First-principles data

Crystal & System & Functional & Remark & Result \\
\hline
4H-SiC & Si vacancy adjacent to a substitutional Cl impurity at the C site, 4H polytype, charge 0, spin 1/2, on the hexagonal site of C and the quasi-cubic site of Si, about C1 symmetry, nucleus: Si with 4 C at 1.84 to 1.90 Å, 1.84 Å from the atom with the most spin, the lower in isotropic coupling's size of 2 such & DD-PBE0 on HSE06 geometries & - & Voronoi spin population of the atom 0.013 electrons \\
GaN, layered hexagonal, buckling suppressed by constraint, Sc dopant on 33.3% of cation sites & stress-free, one quasi-random Ga32Sc16N48 cell & HSE06 on r2SCAN+rVV10 geometries & this method missed its lab check & computed band-gap energy (counting any defect levels) 2.87 eV \\